Calculated properties

- Cd1 In1 Sb1 Te2 Zn1 (Cm, no. 8), bands: hse06, direction: fastest, kelvin: 300, field: 100, length: 50: ensemble Monte Carlo (on r2SCAN's valleys corrected by HSE06) mean velocity of electrons over their first 50 nm at 100 kV/cm 5.09 10⁷ cm/s, electron mobility along the field by Monte Carlo 3300 cm²/(V s)